Computed values

- β-ZrF4(100), reaction Zr* + 4 F* + NH3(g) → Zr vacancy + ZrF3(NH2)(g) + HF(g) at a top Zr atom (originally bonded to 6 F), 1.54 nm² cell: rev-vdW-DF2//r2SCAN+rVV10 (remark: r2SCAN+rVV10 missed its lab check on which materials etch) overall reaction energy per atom removed 3.78 eV
- LaF3(0001), reaction La* + 3 F* + 2 Hhfac(g) → La vacancy + LaF(hfac)2(g) + 2 HF(g) at a top La atom (originally bonded to 9 F), cell area 1.33 nm²: rev-vdW-DF2//r2SCAN+rVV10 (remark: r2SCAN+rVV10 missed its lab check on which materials etch) overall reaction energy per atom removed 4.57 eV